ZrScMg in P4/nmm, #129
functional: PET-OMat-S (machine-learned potential)
elastic constant C44: 43.12 GPa
Poisson's ratio (Hill average): 0.299
longitudinal speed of sound in a polycrystal: 4.783 km/s
transverse speed of sound in a polycrystal: 2.563 km/s
elastic Debye temperature: 298.2 K

In2Al2P3Sb in R3m
functional: r²SCAN
lattice constant a: 4.115 Å
lattice constant c: 40.94 Å

Sr3Bi2 in P-3m1, (11-20) surface, 14.1 Å film
functional: SCAN+rVV10
ionization energy: 3.40 eV

GaAuS2 in Cc, #9, (0 1 0) surface plane, 16.8 Å thick film
functional: PBEsol
calculated band gap: 1.24 eV

CaHfS3 in Pnma, (100) surface, 13.9 Å film
functional: PBEsol
ionization energy: 6.11 eV

Np2SO in P4/mmm, #123
functional: LDA
net magnetic moment: 1.69 μB/atom

NiRh8 in I4/mmm, #139, (1 1 0) surface plane, 22.5 Å thick film
functional: PBEsol
density of states within about 0.2 eV of the Fermi level: 1.612 states/eV per atom

magnesium aluminate (MgAl2O4) in Cmcm, #63, Zn at the Mg position, 1 in every 6 substituted
functional: r²SCAN
calculated widest gap near the Fermi level: 5.583 eV
calculated gap between filled and empty levels: 5.583 eV